{"formula": "Au2Hg3", "sg": "P4132", "xc": "r²SCAN", "magnetization M [μB per atom]": 0.00}